(0001) surface of α-quartz SiO2 bearing 9.7 geminal silanols per nm², band of the symmetric Si-O stretch of OH bonded to Si (2 modes per cell) at the reacting site before the step O-H* + HfCl4 → O-HfCl3* + HCl, cell area 1.4 nm² by r²SCAN+rVV10 (remark: such values missed their lab check in r2SCAN+rVV10; less sure, as it couples to atoms that were held) -> intensity-weighted band center in the harmonic approximation 885 1/cm, harmonic frequency with H replaced by D 882 1/cm